TM run on Ca5Ir3O12 in P-62m, Hf substituting for Ir, 1 in 6 (remark: doubtful: it includes the strain energy of another functional's geometry) finished: substitution energy = -7.51 eV